We ran r2SCAN on r2SCAN+rVV10 geometries on a surface Hf atom (bonded to 6 O, and to O of the adsorbate; 1.6 Å below the adsorbate-free surface's top heavy atom; one of 2 alike) beside the adsorbed product of the step O-Ti(OiPr)3* + H2O → O-Ti(OH)(OiPr)2* + iPrOH (earlier: Ti(OiPr)4 binds at O-H and loses OiPr as iPrOH) on surface-hydroxylated m-HfO2(-111) (2.3 OH_t and 2.3 OH_br per nm²) (coverage 0.76 per nm²) (remark: the product may have lower forms) and found that its Bader charge of Hf (ground state) is 2.68 e, its Bader charge of Hf (with the core hole, counting its charge) is 2.84 e and its range of the initial-state Hf 4f7/2 shifts over the like atoms (highest less lowest) is 0.06 eV.